DFT results

[r²SCAN] Zr3In [I4/mmm]: real relative permittivity (n² − k²) at 633 nm = 2.8, imaginary relative permittivity (2nk) at 633 nm = 23